- chalcopyrite Ga2PAs [I-42d], (110) surface, 5.9 Å film: HSE06@PBE calculated minimum direct energy gap 1.158 eV; vs experimental value: GaP0.5As0.5 (alloy, F-43m): smallest direct gap 2.04 eV (polycrystal, 1e+17 carriers per cm³, 300 K, electroreflectance)
- TaNbAsP [Imm2], (010) surface, 3.4 Å film: PBE (remark: doubtful) work function Φ 4.91 eV